Computed values

We ran PBEsol on ZrTa3WC5 (Cm, monoclinic) (+1.5% biaxial strain in the (010) plane) and found that its longest C bond length in the first coordination shell is 2.332 angstrom and its strain along the (010) plane normal is -0.921 %.

When Si7C9 (Pmm2) (at 1 GPa) is calculated with r²SCAN+rVV10, the longest C bond length in the first coordination shell is 1.714 angstrom and the relative volume change is -2.523 %.

We ran PBEsol on Si2CGe (Pmn21) (+0.75% biaxial strain in the (001) plane) and found that its longest C bond length in the first coordination shell is 1.989 angstrom and its strain along the (001) plane normal is -0.626 %.

We ran PBE on HfZrNb3CN4 (Imm2, orthorhombic) and found that its longest C bond length in the first coordination shell is 2.270 angstrom.

When Ti4CN3 (Cmmm) (+1.6% biaxial strain in the (010) plane) is calculated with PBEsol, the longest C bond length in the first coordination shell is 2.135 angstrom and the strain along the (010) plane normal is -0.633 %.

We ran r²SCAN on Ti3CN2 (Immm, orthorhombic) (+1.2% biaxial strain in the (010) plane) and found that its longest C bond length in the first coordination shell is 2.139 angstrom and its strain along the (010) plane normal is -0.490 %.

We ran PBEsol on CSi7 (Cm, monoclinic) (-1.5% biaxial strain in the (001) plane) and found that its longest C bond length in the first coordination shell is 2.058 angstrom and its strain along the (001) plane normal is 1.104 %.

When Pb2CGe (Cm) (-1% biaxial strain in the (100) plane) is calculated with PBEsol, the longest C bond length in the first coordination shell is 2.340 angstrom and the strain along the (100) plane normal is 0.848 %.

When Ta2Nb2C2TeS (Pmm2, orthorhombic) (+3% uniaxial strain along [010]) is calculated with PBE, the longest C bond length in the first coordination shell is 2.401 angstrom and the mean transverse normal strain is -0.939 %.

We ran LDA on TaNb3C2N2 (Cm, monoclinic) (-1% uniaxial strain along [010]) and found that its longest C bond length in the first coordination shell is 2.158 angstrom and its mean transverse normal strain is 0.384 %.

When GeSi3C4 (Pmm2) (at 4 GPa) is calculated with r²SCAN+rVV10, the longest C bond length in the first coordination shell is 1.677 angstrom and the relative volume change is -4.200 %.

We ran rev-vdW-DF2 on TaSi2C3 (Imm2, orthorhombic) (+3% biaxial strain in the (001) plane) and found that its longest C bond length in the first coordination shell is 1.835 angstrom and its strain along the (001) plane normal is -1.886 %.

We ran r²SCAN on Zr3Ti3C2N4 (Cm, monoclinic) (+3% uniaxial strain along [010]) and found that its longest C bond length in the first coordination shell is 2.320 angstrom and its mean transverse normal strain is -0.645 %.

When ZrTa2W3C6 (Cm, monoclinic) (+1.6% uniaxial strain along [010]) is calculated with PBE, the longest C bond length in the first coordination shell is 2.349 angstrom and the mean transverse normal strain is -0.481 %.

We ran PBEsol on CHfSiO6 (P1, triclinic) (+3% biaxial strain in the (100) plane) (remark: doubtful) and found that its longest C bond length in the first coordination shell is 1.530 angstrom.

We ran r²SCAN on Ti2NbCN2 (Amm2) (-0.5% biaxial strain in the (100) plane) and found that its longest C bond length in the first coordination shell is 2.175 angstrom and its strain along the (100) plane normal is 0.194 %.

When HfTa2NbC4 (Cm, monoclinic) (-2.25% biaxial strain in the (001) plane) is calculated with r²SCAN, the longest C bond length in the first coordination shell is 2.289 angstrom and the strain along the (001) plane normal is 1.245 %.

We ran PBEsol on CrW2CN2 (Amm2, orthorhombic) (+0.5% uniaxial strain along [100]) and found that its longest C bond length in the first coordination shell is 2.164 angstrom and its mean transverse normal strain is -0.098 %.

We ran PBEsol on SnSi2CGe2 (Imm2, orthorhombic) (+2% biaxial strain in the (001) plane) and found that its longest C bond length in the first coordination shell is 2.281 angstrom and its strain along the (001) plane normal is -1.734 %.

We ran PBEsol on Hf4CN2 (Cmme, orthorhombic) (+0.8% biaxial strain in the (001) plane) and found that its longest C bond length in the first coordination shell is 2.292 angstrom and its strain along the (001) plane normal is -0.661 %.

When Ta3NbTi2C6 (C2, monoclinic) (at 10 GPa) is calculated with PBE, the longest C bond length in the first coordination shell is 2.230 angstrom and the relative volume change is -3.115 %.

We ran PBEsol on Pb3C2Ge (Cmc21, orthorhombic) (at 2 GPa) and found that its longest C bond length in the first coordination shell is 2.341 angstrom and its relative volume change is -2.883 %.

We ran PBEsol on Zr2Nb3C2N3 (Cm, monoclinic) (+1.5% uniaxial strain along [100]) and found that its longest C bond length in the first coordination shell is 2.279 angstrom and its mean transverse normal strain is -0.417 %.

We ran PBE on LiC (Immm, orthorhombic) (+2% biaxial strain in the (001) plane) and found that its longest C bond length in the first coordination shell is 1.260 angstrom and its strain along the (001) plane normal is -0.596 %.